DFT results

Calculations on ZnCaGeAs2 [P-6m2, hexagonal] with DFT-LDA yield a N(E) within ~0.2 eV of EF of 0.071 states/eV per atom.
With DFT (PBE), we obtain for PdTiGe [P-62m, hexagonal] (on the lattice of TiCoGe) a N(E) within ~0.2 eV of EF of 0.561 states/eV per atom.
Calculations on AgTi2 [I4/mmm, tetragonal] (at 4.5 GPa) with DFT-LDA yield a N(E) within ~0.2 eV of EF of 0.703 states/eV per atom and an average vF of 3.411 10⁵ m/s.
With DFT (PBEsol), we obtain for In2BAs3 [P3m1, trigonal] a N(E) within ~0.2 eV of EF of 0.068 states/eV per atom.
Calculations on BaTiInSi2 [Cmmm] with DFT (PBE) yield a N(E) within ~0.2 eV of EF of 0.508 states/eV per atom.
Calculations on Sn3ScSi4 [Pm-3m, cubic] (on the lattice of ScSn3As4) with DFT (PBE) (remark: doubtful) yield a N(E) within ~0.2 eV of EF of 0.644 states/eV per atom.
With r2SCAN meta-GGA, we obtain for SnIn4Ni5 [Cm, monoclinic] (on the lattice of Cu5In4Sn) a N(E) within ~0.2 eV of EF of 0.710 states/eV per atom.
Calculations on Al2WMo [C2/m] (-2% biaxial strain in the (001) plane) with r2SCAN meta-GGA yield a N(E) within ~0.2 eV of EF of 0.495 states/eV per atom, an average vF of 7.027 10⁵ m/s, a strain energy Es of 16.92 meV/atom and a mean in-plane normal stress in the tension-positive convention of -8.992 GPa.
Calculations on KLaPbNbO6 [F-43m] (at 2.5 GPa) with DFT (PBEsol) (remark: doubtful: the average over energy may be far from the value at the Fermi level itself, and can even change the other way) yield a N(E) within ~0.2 eV of EF of 0.297 states/eV per atom.
With WC, we obtain for Pt4SiGe3 [Pm, monoclinic] a N(E) within ~0.2 eV of EF of 0.254 states/eV per atom.
Calculations on Ni2VSi [Fm-3m, cubic] with rSCAN yield a N(E) within ~0.2 eV of EF of 0.716 states/eV per atom and an average vF of 2.987 10⁵ m/s.
With r²SCAN+SOC, we obtain for Ge3C [P3m1, trigonal] (remark: doubtful) a N(E) within ~0.2 eV of EF of 0.157 states/eV per atom and an average vF of 4.383 10⁵ m/s.
Calculations on MgSrH4 [P4/mmm, tetragonal] with AM05 yield a N(E) within ~0.2 eV of EF of 0.056 states/eV per atom.
Calculations on WC-type MoN [P-6m2] with AM05 yield a N(E) within ~0.2 eV of EF of 0.552 states/eV per atom and an average vF of 6.224 10⁵ m/s.
Calculations on Ta3VSi4 [Pmm2, orthorhombic] with DFT (PBEsol) yield a N(E) within ~0.2 eV of EF of 0.419 states/eV per atom.
Calculations on Pb3Si2C3 [P3m1] with rev-vdW-DF2 yield a N(E) within ~0.2 eV of EF of 0.335 states/eV per atom.
With DFT (PBEsol), we obtain for fluorite HfH2 [Fm-3m] a N(E) within ~0.2 eV of EF of 0.403 states/eV per atom and an average vF of 2.859 10⁵ m/s.
Calculations on Zr2HfTaGe4 [Pmmm] (+1% biaxial strain in the (010) plane) with optB88-vdW yield a N(E) within ~0.2 eV of EF of 0.453 states/eV per atom.
Calculations on InCuNi2 [F-43m, cubic] with r2SCAN meta-GGA yield a N(E) within ~0.2 eV of EF of 0.570 states/eV per atom and an average vF of 5.900 10⁵ m/s.
With DFT (PBEsol), we obtain for Ag2As2S3Te3 [Cm, monoclinic] (+0.5% biaxial strain in the (001) plane) a N(E) within ~0.2 eV of EF of 0.347 states/eV per atom.
Calculations on NiPd2PtSi2 [P-4m2, tetragonal] (-1.5% biaxial strain in the (100) plane) with r2SCAN meta-GGA yield a N(E) within ~0.2 eV of EF of 0.437 states/eV per atom.
Calculations on Co3PdGeSi3 [R3, rhombohedral] with DFT (PBE) yield a N(E) within ~0.2 eV of EF of 0.443 states/eV per atom.
With DFT-LDA, we obtain for Ti5CN4 [C2/m, monoclinic] (-3% biaxial strain in the (001) plane, other dimensions held) a N(E) within ~0.2 eV of EF of 0.329 states/eV per atom.
Calculations on hexagonal nickel sulphide with AM05 yield a N(E) within ~0.2 eV of EF of 0.620 states/eV per atom and an average vF of 3.552 10⁵ m/s.